When a surface Al atom (bonded to 5 O, and to Cl of the adsorbate; 2.0 Å below the adsorbate-free surface's top heavy atom) beside intact adsorbed HfCl4 on amorphous Al2O3 with 7.2 OH per nm² (coverage 0.90 per nm²) is calculated with HSE06 ΔSCF on r2SCAN+rVV10 geometries (remark: its lab check passed, but had no case like this; one small patch, and a learned potential made the glass; the surface is metastable, as it has a lower form; its calibration, in a metal, may not carry over; a bond of the surface opens), the Al 2p3/2 BE (vs. E_vac of the adsorbate-free surface, one-point calibration to experiment) is 79.75 eV.